formula  symmetry  case  measured  method  remark  result
IrLa2O5  I4/m, No. 87  at 5 gigapascals  -  PET-OMAD-S (machine-learned potential)  -  volume 14.2 Å³/atom
LuAgS2  I41md  -  -  r2SCAN meta-GGA  -  lowest optical phonon at the zone centre (negative if imaginary) 14.71 cm⁻¹
SnAg2Se2Te  Cmc21, No. 36  at 0.5 gigapascals  -  GAM  -  volume 32.6 Å³/atom
InNb7  Cmmm, No. 65  at 3 gigapascals  -  GAM  -  calculated band gap 0.00 eV
SnLi2STe2  P3m1, No. 156  -  -  DFT (PBEsol)  -  density of states within about 0.2 eV of the Fermi level 0.503 states/eV per atom
hexagonal diamond Si  -  under +2.25% shear between [11-20] and [0001]  unstrained Si (Fd-3m): hole mass = 0.49 m_e (300 K)  DFT (PBEsol)  doubtful: the gap is so narrow that the bands may be inverted  hole mass (harmonic mean over directions) 0.263 m_e
SnAu2SrSe4  I222, No. 23  -  -  mBJ  -  hole mass (harmonic mean over directions) 0.684 m_e
Ga2ZnIr2Co2Cr  P4mm, No. 99  -  -  DFT (PBEsol)  -  volume 12.4 Å³/atom
In2TlCsCl4  P2/m, No. 10  -  -  DFT (PBEsol)  without LO-TO splitting  highest zone-center phonon 157 cm-1
SnPtSe3  P-1, No. 2  C2/m atomic arrangement  -  optPBE-vdW  -  calculated band gap 0.73 eV
GaInSe2  P42/m, No. 84  -  -  DFT (PBEsol)  -  lowest optical phonon at the zone centre (negative if imaginary) -29.86 cm⁻¹; mean electronic relative permittivity 7.318; onset of strong absorption (10 per μm) 1.607 eV; reflectance at 589 nm 28.07 %; refractive index at 589 nm 3.163; extinction coefficient at 589 nm 0.510
C6H11NO2  Pna21, No. 33  at 6 gigapascals  -  r2SCAN meta-GGA  -  calculated smallest direct gap 5.066 eV
Ga5Al3Se5S3  P3m1  at 1.5 GPa  -  TASK  -  electron effective mass 0.75 m_e
ZrCo2As2  P-3m1  -  -  MACE-MPA-0 (machine-learned potential)  -  formation energy -0.56 eV/atom
tetragonal ReCsO4  I41/amd, No. 141  at 2 gigapascals  -  DFT (PBEsol)  -  volume 19.4 Å³/atom
Cd4HgTe2Se3  Cm  +1.5% biaxial strain in the (100) plane  -  DFT (PBEsol)  -  energy relative to the unstrained cell 2.787 meV/atom; mean in-plane stress, positive in tension 1.079 GPa